First-principles data

Formula & Symmetry & Case & Method & Remark & Result & lab value \\
\hline
Ruddlesden–Popper Li$_{2}$La$_{2}$Ti$_{3}$O$_{10}$ & - & under an applied pressure of 16 GPa & HSE06 hybrid DFT & - & computed band gap 3.18 eV & Li2La2Ti3O10 (I4/mmm) at ambient pressure: band gap 3.64 eV (powder) \\
LaBiIn$_{2}$O$_{6}$ & P$\bar{3}$m1 & (0001) biaxial strain, ε = -0.8% & DFT (PBEsol) & - & electron effective mass 0.55 m_e & - \\
In$_{2}$Al$_{2}$AsSb$_{3}$ & Pmm2 & (100) biaxial strain, ε = +0.8% & DFT (PBE) & doubtful: the gap is so narrow that the bands may be inverted & hole mass (harmonic mean over directions) 0.057 m_e & - \\
SnGeTe$_{2}$ & - & two-dimensional crystal & HSEsol & - & computed smallest direct gap 1.007 eV & - \\
GeSi$_{2}$N$_{4}$ & Pm & (001) biaxial strain, ε = +1% & DFT (PBE) & doubtful & energy relative to the unstrained cell 2.471 meV/atom & - \\
Pd2Au3Ag & C2/m & -0.5% biaxial strain in the (001) plane & EAM (force field) & - & volume 16.0 Å³/atom & - \\
Co1 F1 O4 Se1 & C2/c, No. 15 & - & PBE+U & - & magnetic moment 0.00 μB/atom & - \\
Fe$_{2}$Co$_{3}$Pt$_{3}$ & P4mm & uniaxial [100] strain of -0.5% & EAM (force field) & - & energy relative to the unstrained cell 0.099 meV/atom; uniaxial stress, positive in tension -0.538 GPa & - \\
ilmenite-type MnSnO3 & R-3 & - & DFT (PBEsol) & - & magnetic moment 0.00 μB/atom & - \\
PdSeTe & P3m1 & - & vdW-DF-C09 & doubtful: it includes the strain energy of another functional's geometry & formation energy -0.26 eV/atom & - \\
HfTiTe4 & P-3m1 & - & PBE+D3(BJ) & - & density of states within about 0.2 eV of the Fermi level 0.393 states/eV per atom; shear modulus (Hill average) 26.03 GPa; Young's modulus (Hill average) 62.88 GPa; elastic constant C11 80.54 GPa; elastic constant C12 16.84 GPa; elastic constant C13 17.79 GPa & - \\
W$_{2}$ReO$_{9}$ & Cmmm & uniaxial [100] strain of -0.75% & DFT-LDA & doubtful & density of states within about 0.4 eV of the Fermi level 0.140 states/eV per atom & - \\